Calculated properties

LAK gives La5PdSn2 [I4/mmm, #139] (remark: doubtful: it includes the strain energy of another functional's geometry) an alloy formation enthalpy from the Pm-3m parent compounds Pd3Sn and La3Sn of -18.00 meV atom⁻¹.